| compound | symmetry | functional | volume per atom [Å³/atom] |
|---|---|---|---|
| Y2MgCd | Fm-3m | DFT-r2SCAN | 26.8 |